First-principles data

With PBEsol, we obtain for the band of the O-H stretch of OH bonded to Si (4 modes per cell) on hydroxylated α-cristobalite SiO<sub>2</sub>(101) (single silanols, 4.9 OH/nm²) (1.6 nm² supercell) a mean bond length ⟨r⟩ of the stretching bonds of 0.979 angstrom.